rhombohedral CaFe4V2O12 (R3m, no. 160)
functional: r²SCAN+U
bulk modulus B: 136 GPa

Ti4CO4 (C2/m)
functional: r2SCAN meta-GGA
bulk modulus B: 170 GPa

MgNiFeRuO6 (R3)
functional: r2SCAN meta-GGA
bulk modulus B: 185 GPa

monoclinic LiFeGeO4 (Pc, no. 7)
functional: r²SCAN+U
bulk modulus B: 54 GPa

orthorhombic NaGaH4 (Cmcm, no. 63)
functional: r2SCAN meta-GGA
bulk modulus B: 16 GPa

tetragonal Ti2PdIn (I4/mmm, no. 139)
functional: DFT (PBEsol)
bulk modulus B: 138 GPa

cubic MnNi3Si8 (Pm-3m, no. 221)
functional: r2SCAN meta-GGA
bulk modulus B: 158 GPa

tetragonal NbMn2 (I4/mmm, no. 139)
functional: r²SCAN+rVV10
bulk modulus B: 111 GPa

SrNiP2O7 (P21/c)
functional: r²SCAN+U
bulk modulus B: 72 GPa

hexagonal Lu2Fe3Ru (P6_3/mmc, no. 194)
functional: r2SCAN meta-GGA
bulk modulus B: 129 GPa

monoclinic ScPS4 (C2/m, no. 12)
functional: r²SCAN+rVV10
bulk modulus B: 24 GPa

tetragonal Na3Cd4VS8 (P-4, no. 81)
functional: r²SCAN+rVV10
bulk modulus B: 34 GPa